Calculated properties

Compound  System  Functional  Remark  Result
InGaZnO4 (amorphous, low density, 5.53 g/cm³)  Ga atom (bonded to 4 O; 3.58 Å from the defect) at an O vacancy (charge +2; the missing O was bonded to 1 In, 1 Ga and 1 Zn; nearest metals Ga at 2.0 Å, Zn at 2.1 Å, In at 2.3 Å, Ga at 2.6 Å and Ga at 3.3 Å)  r²SCAN  such values missed their lab check; a learned potential made the glass; includes a lasting rearrangement of the glass  ⁷¹Ga quadrupole coupling C_Q (eQV_zz/h) 22.1 MHz; EFG tensor asymmetry 0.29
Ga2O3 with an amorphous structure  Ga atom (bonded to 6 O at 1.93 to 2.22 Å), defect-free, melt-quenched sample 3  HSE06 on r²SCAN geometries  such values missed their lab check; a learned potential made the glass  ⁷¹Ga quadrupole coupling C_Q (eQV_zz/h) -16.8 MHz